DFT results

formula  case  method  dipole moment with the atoms 0.25 Å apart [D]  dipole moment with the atoms 0.3 Å apart [D]  dipole moment with the atoms 0.35 Å apart [D]  dipole moment with the atoms 0.4 Å apart [D]  dipole moment with the atoms 0.45 Å apart [D]  dipole moment with the atoms 0.5 Å apart [D]
an isolated pair of neutral C and O atoms  lowest electronic state found, positive if the O end is positive  scalar-relativistic r2SCAN  -0.99  -1.26  -2.39  -2.08  0.65  1.36